First-principles data

compound, space group, method, remark, result
monoclinic Ba₂Cu₂ZrS₅, C2/m, r2SCAN+SOC, "The undoped crystal's own electrons and holes change the coefficient by 10 μV/K or more up to 10¹⁹ per cm³ at 600 K and up to 10²⁰ at 900 K, and the second set's often at heavier doping and lower temperature too. Those values, of which some even have their sign reversed, hang on the gap, and on giving electrons and holes the same relaxation time. r2SCAN usually makes a gap too narrow. HSE06 gives these bands a gap of 0.95 eV", intrinsic conductivity per relaxation time σ/τ at 300 K along the least conductive axis 0.00089 ×10¹⁸ per Ω m s; intrinsic conductivity per relaxation time σ/τ at 600 K along the least conductive axis 0.059 ×10¹⁸ per Ω m s; intrinsic conductivity per relaxation time σ/τ at 900 K along the least conductive axis 0.28 ×10¹⁸ per Ω m s
Cu2InAlS4, I-4, r2SCAN+SOC, "The undoped crystal's own electrons and holes change the coefficient by 10 μV/K or more up to 10¹⁸ per cm³ at 900 K, and the second set's often at heavier doping and lower temperature too. Those values hang on the gap, and on giving electrons and holes the same relaxation time. r2SCAN usually makes a gap too narrow. HSE06 gives these bands a gap of 2.06 eV", electrical conductivity per relaxation time σ/τ of the undoped material at 900 K 0.0082 ×10¹⁸ per Ω m s
triclinic Ag₈Te₃Se, P1, r2SCAN+SOC, "The undoped crystal's own electrons and holes change the coefficient by 10 μV/K or more up to 10¹⁹ per cm³ at 600 K and up to 10²⁰ at 900 K, and the second set's often at heavier doping and lower temperature too. Those values, of which some even have their sign reversed, hang on the gap, and on giving electrons and holes the same relaxation time. r2SCAN usually makes a gap too narrow. HSE06 gives these bands a gap of 0.56 eV", electrical conductivity per relaxation time σ/τ of the undoped material at 300 K 0.0067 ×10¹⁸ per Ω m s; electrical conductivity per relaxation time σ/τ of the undoped material at 600 K 0.32 ×10¹⁸ per Ω m s; electrical conductivity per relaxation time σ/τ of the undoped material at 900 K 1.3 ×10¹⁸ per Ω m s
tetragonal MgHg₄S₅, I-4m2, r2SCAN+SOC, "The undoped crystal's own electrons and holes change the coefficient by 10 μV/K or more up to 10¹⁹ per cm³ at 600 K and up to 10¹⁹ at 900 K, and the second set's often at heavier doping and lower temperature too. Those values, of which some even have their sign reversed, hang on the gap, and on giving electrons and holes the same relaxation time. r2SCAN usually makes a gap too narrow. HSE06 gives these bands a gap of 0.94 eV", electrical conductivity per relaxation time σ/τ of the undoped material at 300 K 0.0013 ×10¹⁸ per Ω m s; electrical conductivity per relaxation time σ/τ of the undoped material at 600 K 0.12 ×10¹⁸ per Ω m s; electrical conductivity per relaxation time σ/τ of the undoped material at 900 K 0.66 ×10¹⁸ per Ω m s
tetragonal HgCdS₂, P-4m2, HSE06+SOC, -, electrical conductivity per relaxation time σ/τ of the undoped material at 900 K 0.0039 ×10¹⁸ per Ω m s
tetragonal PbSnTe₂, P4/mmm, HSE06+SOC, -, relaxation-time-normalized electrical conductivity of the undoped crystal parallel to the a axis at 300 K 1.5 ×10¹⁸ per Ω m s; relaxation-time-normalized electrical conductivity of the undoped crystal parallel to the a axis at 600 K 4.5 ×10¹⁸ per Ω m s; relaxation-time-normalized electrical conductivity of the undoped crystal parallel to the a axis at 900 K 7.9 ×10¹⁸ per Ω m s; σ_cc/τ at zero doping and T = 300 K 1.4 ×10¹⁸ per Ω m s; σ_cc/τ at zero doping and T = 600 K 4.5 ×10¹⁸ per Ω m s; σ_cc/τ at zero doping and T = 900 K 7.8 ×10¹⁸ per Ω m s
BaPb, Cmcm, HSE06+SOC, -, electrical conductivity per relaxation time σ/τ of the undoped material at 300 K 85 ×10¹⁸ per Ω m s; electrical conductivity per relaxation time σ/τ of the undoped material at 600 K 86 ×10¹⁸ per Ω m s; electrical conductivity per relaxation time σ/τ of the undoped material at 900 K 87 ×10¹⁸ per Ω m s
trigonal WMo₂Se₂S₄, P3m1, r2SCAN+SOC, "The undoped crystal's own electrons and holes change the coefficient by 10 μV/K or more up to 10¹⁹ per cm³ at 900 K, and the second set's often at heavier doping and lower temperature too. Those values hang on the gap, and on giving electrons and holes the same relaxation time. r2SCAN usually makes a gap too narrow. HSE06 gives these bands a gap of 1.08 eV", relaxation-time-normalized electrical conductivity of the undoped crystal parallel to the a axis at 600 K 0.0042 ×10¹⁸ per Ω m s; relaxation-time-normalized electrical conductivity of the undoped crystal parallel to the a axis at 900 K 0.090 ×10¹⁸ per Ω m s
YSb3S6, P21/m, HSE06+SOC, -, electrical conductivity per relaxation time σ/τ of the undoped material at 900 K 0.00071 ×10¹⁸ per Ω m s
monoclinic Sr₂SnBiP, P2₁/m, HSE06+SOC, -, "largest principal value of the undoped σ/τ tensor at 300 K 0.0011 ×10¹⁸ per Ω m s; largest principal value of the undoped σ/τ tensor at 600 K 0.16 ×10¹⁸ per Ω m s; largest principal value of the undoped σ/τ tensor at 900 K 1.1 ×10¹⁸ per Ω m s; undoped electrical conductivity normalised by relaxation time τ (second principal axis, 300 K) 0.00041 ×10¹⁸ per Ω m s; undoped electrical conductivity normalised by relaxation time τ (second principal axis, 600 K) 0.061 ×10¹⁸ per Ω m s; undoped electrical conductivity normalised by relaxation time τ (second principal axis, 900 K) 0.41 ×10¹⁸ per Ω m s"
orthorhombic CuBSeS, I2₁2₁2₁, r2SCAN+SOC, -, relaxation-time-normalized electrical conductivity of the undoped crystal parallel to the a axis at 900 K 0.00012 ×10¹⁸ per Ω m s; intrinsic b-axis conductivity normalised by the relaxation time τ at 900 K 0.00015 ×10¹⁸ per Ω m s; σ_cc/τ at zero doping and T = 900 K 0.00013 ×10¹⁸ per Ω m s
PdSeO3, P21/m, r2SCAN+SOC, "The undoped crystal's own electrons and holes change the coefficient by 10 μV/K or more up to 10¹⁸ per cm³ at 900 K, and the second set's often at heavier doping and lower temperature too. Those values hang on the gap, and on giving electrons and holes the same relaxation time. r2SCAN usually makes a gap too narrow. HSE06 gives these bands a gap of 2.80 eV", electrical conductivity per relaxation time σ/τ of the undoped material at 900 K 0.0031 ×10¹⁸ per Ω m s
ScSi4B18C, C2/m, r2SCAN+SOC, "The undoped crystal's own electrons and holes change the coefficient by 10 μV/K or more up to 10¹⁸ per cm³ at 900 K, and the second set's often at heavier doping and lower temperature too. Those values hang on the gap, and on giving electrons and holes the same relaxation time. r2SCAN usually makes a gap too narrow", "largest principal value of the undoped σ/τ tensor at 600 K 0.00021 ×10¹⁸ per Ω m s; largest principal value of the undoped σ/τ tensor at 900 K 0.015 ×10¹⁸ per Ω m s; undoped electrical conductivity normalised by relaxation time τ (second principal axis, 600 K) 0.00019 ×10¹⁸ per Ω m s; undoped electrical conductivity normalised by relaxation time τ (second principal axis, 900 K) 0.012 ×10¹⁸ per Ω m s; intrinsic conductivity per relaxation time σ/τ at 600 K along the least conductive axis 0.00012 ×10¹⁸ per Ω m s; intrinsic conductivity per relaxation time σ/τ at 900 K along the least conductive axis 0.0083 ×10¹⁸ per Ω m s"
YGaTe3, Ama2, HSE06+SOC, -, electrical conductivity per relaxation time σ/τ of the undoped material at 600 K 0.00093 ×10¹⁸ per Ω m s; electrical conductivity per relaxation time σ/τ of the undoped material at 900 K 0.025 ×10¹⁸ per Ω m s
Ag4TeO5, I4/m, r2SCAN+SOC, "The undoped crystal's own electrons and holes change the coefficient by 10 μV/K or more up to 10¹⁹ per cm³ at 300 K, up to 10²¹ at 600 K and up to 10²¹ at 900 K, and the second set's often at heavier doping and lower temperature too. Those values, of which some even have their sign reversed, hang on the gap, and on giving electrons and holes the same relaxation time. r2SCAN usually makes a gap too narrow. HSE06 gives these bands a gap of 0.86 eV", relaxation-time-normalized electrical conductivity of the undoped crystal parallel to the a axis at 300 K 0.15 ×10¹⁸ per Ω m s; relaxation-time-normalized electrical conductivity of the undoped crystal parallel to the a axis at 600 K 1.5 ×10¹⁸ per Ω m s; relaxation-time-normalized electrical conductivity of the undoped crystal parallel to the a axis at 900 K 4.2 ×10¹⁸ per Ω m s; σ_cc/τ at zero doping and T = 300 K 0.45 ×10¹⁸ per Ω m s; σ_cc/τ at zero doping and T = 600 K 3.3 ×10¹⁸ per Ω m s; σ_cc/τ at zero doping and T = 900 K 7.3 ×10¹⁸ per Ω m s
zinc-blende InAs, F-43m, r2SCAN+SOC, "The undoped crystal's own electrons and holes change the coefficient by 10 μV/K or more up to 10¹⁹ per cm³ at 300 K, up to 10¹⁹ at 600 K and up to 10²⁰ at 900 K, and the second set's often at heavier doping and lower temperature too. Those values, of which some even have their sign reversed, hang on the gap, and on giving electrons and holes the same relaxation time. r2SCAN usually makes a gap too narrow. HSE06 gives these bands a gap of 0.32 eV", electrical conductivity per relaxation time σ/τ of the undoped material at 300 K 0.24 ×10¹⁸ per Ω m s; electrical conductivity per relaxation time σ/τ of the undoped material at 600 K 0.79 ×10¹⁸ per Ω m s; electrical conductivity per relaxation time σ/τ of the undoped material at 900 K 1.6 ×10¹⁸ per Ω m s